Calculated properties

We ran r2SCAN on VRh2Ir [Ama2] and found that its colour CIELAB (L*) is 88, its colour CIELAB (a*) is -1, its colour CIELAB (b*) is -1 and its colour CIELAB (C*) is 1.
We ran r2SCAN+rVV10 on C16H7CuN9 [P-1] and found that its elastic constant (C44) is 8.4 GPa, its elastic constant (C55) is 12.6 GPa, its elastic constant (C66) is 5.7 GPa, its elastic constant (C14) is -2.8 GPa, its elastic constant (C15) is 3.3 GPa and its elastic constant (C16) is 0.0 GPa.
We ran r2SCAN on Ni2FeAl [I4/mmm] and found that its states at the Fermi level is 1.02 per eV per atom.
When Ba2InRuO6 [P-3m1] is calculated with r2SCAN, the mean Bader charge (Ba) is 1.61 e, the mean Bader charge (In) is 1.97 e, the mean Bader charge (Ru) is 2.10 e and the mean Bader charge (O) is -1.22 e.